The 99Ru Mössbauer spectrum of RuOF (P21/c) was studied in r²SCAN, where its Ru Mössbauer shift δ (w.r.t. Ru metal) equals -0.65 mm/s, its quadrupolar coupling constant at the Ru nucleus equals -0.77 mm/s, its Ru-site Vzz equals -9.88 ×10²¹ V/m² and its EFG asymmetry parameter η at the Ru site equals 0.29.
GaRhCoSc (F4̄3m, No. 216) was studied in r²SCAN, where its DOS at the Fermi level equals 0.25 per eV per atom.